DFT results

Formula  System  Functional  Remark  Result
α-cristobalite SiO<sub>2</sub>(101) with a single-silanol density of 4.9 nm⁻²  band of the bend of OH bonded to Hf (mixed with the torsion of OH bonded to Hf; one mode per cell) at the reacting site after the step O-HfBr3* + H2O → O-HfBr2(OH)* + HBr (earlier: HfBr4 binds at O-H and loses Br as HBr), 1.6 nm² cell  rev-vdW-DF2  such values missed their lab check in r2SCAN+rVV10; the product may have lower forms; less sure, as it couples to atoms that were held  harmonic wavenumber 564 cm-1
clean Ru(0001) surface  band of the symmetric Ru-O stretch of O bonded to three Ru (one mode per cell) at the reacting site after the step OMe* → O* + CH3* (earlier: OMe is adsorbed alone), 1.0 nm² cell  r²SCAN+rVV10  such values missed their lab check in r2SCAN+rVV10; the product may have lower forms  harmonic wavenumber 520 cm-1; harmonic wavenumber after deuteration (H → D) 520 cm-1